Computed values

With rVV10, we obtain for tetragonal NiCa2O3Br (P4/nmm, tetragonal) a ΔE_f of -2.22 eV per atom.